DFT results

With r2SCAN+rVV10, we obtain for F-substituted β-Si₃N₄(0001) (6.0 F/nm² and 6.0 NH/nm² before substitution, 0.7 N/nm² removed, 3 F added per N removed) (surface unit cell of 1.50 nm²) (remark: a rebuilt layer, which a real surface needn't reach; from a provisional projection) an initial mean ICOHP of intact Si–N backbonds, surface Si later bonded to 1 added F of -8.06 eV and a post-modification mean ICOHP of surviving back bonds to N at surface Si bonded to 1 added F of -8.37 eV.